1. Hf₃ZrGe₄ (space group Cm, #8): rev-vdW-DF2 density of states within about 0.4 eV of the Fermi level 0.364 states/eV per atom
2. SrIr₂B₂N (space group I4/mmm, #139), at 5 gigapascals: PET-OMat-S (machine-learned potential) lowest optical phonon at the zone centre (negative if imaginary) 114.9 cm⁻¹
3. ZnBiTe (space group Pmn2₁, #31), lattice fixed to that of NiBiTe: r2SCAN mean distance to the nearest neighbour 2.608 Å, mean distance from the Zn site to its 6 nearest neighbours 2.678 Å
4. Rb2CdF2Cl2 (space group I4/mmm), at 6 GPa: AM05 calculated band gap 4.09 eV
5. Zn6S3TeSe2 (space group C2): PET-OMat-S (machine-learned potential) energy of formation -0.69 eV/atom
6. CsRbPdCl4 (space group Pmmm): SevenNet-l3i5 (machine-learned potential) energy of formation -1.44 eV/atom
7. Ti₂PtNiAl₂ (space group P6̄m2, #187): SevenNet-l3i5 (machine-learned potential) lowest optical phonon at the zone centre (negative if imaginary) 62.05 cm⁻¹
8. Rb₃CrO₃F₃ (space group R3, #146): r2SCAN calculated smallest direct gap 2.804 eV
9. Ni₃Si (space group P6₃/mmc, #194): r2SCAN calculated band gap 0.00 eV; vs observed: Ni3Si (Pm-3m): band gap = 0 eV (metallic, no gap)
10. hexagonal MgB₂, [11̄00], [112̄0] shear strain component = +1.5%: WC (remark: without LO-TO splitting) top optical phonon 683 cm-1
11. Ba₂OsBiO₆ (space group R3̄, #148), at 1.5 gigapascals: r2SCAN (remark: not the ground state; without LO-TO splitting) top optical phonon 743 cm-1
12. Sr₃AlO (space group Pm3̄m, #221), lattice fixed to that of Sr₃InO: r2SCAN mean distance to the nearest neighbour 2.816 Å, mean distance from the Al site to its 12 nearest neighbours 3.678 Å
13. Sr₂AgCd (space group Amm2, #38), lattice fixed to that of Sr₂AgZn: rVV10 density of states within about 0.2 eV of the Fermi level 0.655 states/eV per atom, mean Fermi velocity 4.310 10⁵ m/s
14. Au₃AgNi₂ (space group P4/mmm, #123): HSE06 (remark: doubtful: the cell isn't fully relaxed) bulk modulus 123 GPa
15. CaPN (space group P2₁/m, #11): r2SCAN shear modulus (Hill average) 45.18 GPa, Young's modulus (Hill average) 113.6 GPa, Poisson's ratio (Hill average) 0.257, longitudinal speed of sound in a polycrystal 6.985 km/s, transverse speed of sound in a polycrystal 3.993 km/s, elastic Debye temperature 517.6 K
16. Ga₂PSb (space group R3m, #160), uniaxial strain ∥ [0001]: -2.4%: LDA density of states within about 0.2 eV of the Fermi level 0.044 states/eV per atom
17. Pb5SSe3Te (space group R3m): LDA (remark: doubtful: the gap is so narrow that the bands may be crossed or inverted) calculated band gap 0.13 eV
18. BeHgZnTe3 (space group Imm2): r2SCAN (remark: without LO-TO splitting) top optical phonon 439 cm-1
19. černýite (Cu₂CdSnS₄), uniaxial strain ∥ [001]: +1.2%: PET-OMAD-S (machine-learned potential) energy relative to the unstrained cell 0.371 meV/atom, uniaxial stress, positive in tension 0.487 GPa
20. InGaS₂Se (space group Cmc2₁, #36), uniaxial strain ∥ [010]: -2.25%: SevenNet-0+D3(BJ) (machine-learned potential) energy relative to the unstrained cell 1.118 meV/atom, uniaxial stress, positive in tension -0.700 GPa
21. Ca₅Se₄Te (space group I4/m, #87): evGW@r2SCAN calculated band gap 4.16 eV
22. LaTi₂Rh₂ (space group Fmmm, #69): optB88-vdW density of states within about 0.4 eV of the Fermi level 0.921 states/eV per atom
23. Cs₂HgPo₂ (space group C2/m, #12), uniaxial strain ∥ [001]: +0.5%: PET-MAD-S 1.6 (machine-learned potential) energy relative to the unstrained cell 0.334 meV/atom, uniaxial stress, positive in tension 0.094 GPa
24. NiZrF₆ (space group Fm3̄m, #225), (001) in-plane biaxial strain of -1.5%: PBEsol largest spin moment on one atom 1.703 μB, energy relative to the unstrained cell 5.714 meV/atom, mean in-plane stress, positive in tension -4.032 GPa
25. Cu₃AsSe₄ (space group P4̄3m, #215): r2SCAN energy of formation -0.19 eV/atom; vs observed: Cu3AsSe4 (I-42m): formation enthalpy = -157.2 kJ/mol (298 K, EMF)
26. CoNi₂Ga (space group P4/mmm, #123), lattice fixed to that of PtNi₂Ga: r2SCAN lowest optical phonon at the zone centre (negative if imaginary) 126.2 cm⁻¹
27. RbMgAgTe₂ (space group I4̄m2, #119), uniaxial strain ∥ [001]: -1%: r2SCAN lattice constant a 4.560 Å, lattice constant c 15.44 Å, density 4.891 g/cm³, mean distance to the nearest neighbour 3.060 Å, shortest distance from Te to its first shell of neighbours 2.858 Å, longest distance from Te to its first shell of neighbours 2.858 Å
28. HfLiZn (space group P6̄m2, #187): HSE06 (remark: doubtful: it includes the strain energy of another functional's geometry) energy of formation 0.08 eV/atom
29. CoFe₈ (space group I4/mmm, #139): r2SCAN (remark: without LO-TO splitting) top optical phonon 311 cm-1
30. Zn₆S₅Se (space group P31m, #157): r2SCAN volume 20.1 Å³/atom
31. K₃MgCoBiO₆ (space group C2, #5): HSE06 energy of formation -1.53 eV/atom
32. Sr₂SnGe₂ (space group P2/m, #10): optB88-vdW density of states within about 0.4 eV of the Fermi level 0.417 states/eV per atom